{"compound": "Na3VP2O8", "space_group": "C2/c", "method": "PBE+U", "magnetic moment [μ_B/atom]": 0.1}